Formula	Case	Method	Remark	Result
dangling bond of Si3≡Si• type near the Si(001)/HfO2 interface	0.7 Å into the Si from interface 2, the lower (001) face of Si against HfO2, total charge +1, reaction: Si-H → bare Si + H in a nearby bond	r2SCAN + harmonic transition-state theory	one path at one site in one model; a carrier stays in the bands, so the reacting atoms have another charge; only H's modes are counted; no tunnelling; the same calculation in HSE06 missed its lab check	kinetic isotope effect on the forward rate, hydrogen over deuterium (at 125 °C) 1.6; kinetic isotope effect on the forward rate, hydrogen over deuterium (at 400 °C) 1.5
Si dangling-bond defect of the Si_2O≡Si type near the interface of HfSiO4 on Si(001)	0.7 Å into the Si from interface 1, the upper (001) face of Si against HfSiO4, total charge 0, reaction: Si• + H2 → Si-H + H	r2SCAN + harmonic transition-state theory	one path at one site in one model; the released atom ends up bonded, not free; only H's modes are counted; no tunnelling; the same calculation in HSE06 missed its lab check	kinetic isotope effect on the forward rate, hydrogen over deuterium (at 125 °C) 4.6; kinetic isotope effect on the forward rate, hydrogen over deuterium (at 400 °C) 2.9
a regular Si-O bond near the interface of amorphous SiO2 on amorphous InGaZnO4 (model 2)	2.1 Å into the amorphous SiO2 from interface 1, total charge 0, reaction: Si-O + HF → Si-F + H-O	r2SCAN + harmonic transition-state theory	one path at one site in one model; may include a change elsewhere in the stack; only H's modes are counted, with one too many at the saddle; no tunnelling; not checked against measurements	kinetic isotope effect on the forward rate, hydrogen over deuterium (at 125 °C) 1.6; kinetic isotope effect on the forward rate, hydrogen over deuterium (at 400 °C) 1.4; kinetic isotope effect on the reverse rate, hydrogen over deuterium (at 125 °C) 1.8; kinetic isotope effect on the reverse rate, hydrogen over deuterium (at 400 °C) 1.4
N dangling bond (backed by two Si) near the interface of nitrided SiO2 on Si0.75Ge0.25(110) strained to Si	0.3 Å into the amorphous SiO2 from interface 2, total charge 0, reaction: N-H → bare N + H in a nearby bond	r2SCAN + harmonic transition-state theory	one path at one site in one model; the bonds that change differ from those named; only H's modes are counted; no tunnelling; not checked against measurements	kinetic isotope effect on the forward rate, hydrogen over deuterium (at 125 °C) 4.6; kinetic isotope effect on the forward rate, hydrogen over deuterium (at 400 °C) 2.6; kinetic isotope effect on the reverse rate, hydrogen over deuterium (at 125 °C) 2.1; kinetic isotope effect on the reverse rate, hydrogen over deuterium (at 400 °C) 1.7